Q: What does Boltzmann equation in r2SCAN+U give for Ni4TiGeO8 (F-43m)?
A: The coherence fraction κC/κL at room temperature (r2SCAN+U, BTE) is 1.70 % and the mode-averaged phonon linewidth normalized by frequency at room temperature in r2SCAN with a Hubbard U correction is 1.1 %.

Task: estimate the Boltzmann equation in r2SCAN+U result for NaLa4S5 (I4/m).
Answer: coherence fraction κC/κL at room temperature (r2SCAN+U, BTE) 0.44 % and average phonon linewidth-to-frequency ratio at room temperature from the Boltzmann transport equation with r2SCAN+U 1.52 %

Task: estimate the Boltzmann equation in r2SCAN+U result for MgZnNiTi3O9 (P3).
Answer: coherence fraction κC/κL at room temperature (r2SCAN+U, BTE) 14.25 % and average phonon linewidth-to-frequency ratio at room temperature from the Boltzmann transport equation with r2SCAN+U 2.41 %

Task: estimate the Boltzmann equation in r2SCAN+U result for LiAl(CO3)2 (R-3).
Answer: coherence fraction κC/κL at room temperature (r2SCAN+U, BTE) 3.70 %, κL,max/κL,min at room temperature from the r²SCAN+U phonon BTE 3.04, lattice thermal conductivity along the least conductive direction at room temperature (BTE, r2SCAN+U) 4.69 W/(m K), average phonon linewidth-to-frequency ratio at room temperature from the Boltzmann transport equation with r2SCAN+U 2.36 %, directionally averaged κL at room temperature (BTE, r2SCAN+U) 11.08 W/(m K) and average lattice thermal conductivity at room temperature for a grain size of 20 nm (r2SCAN+U) 5.71 W/(m K)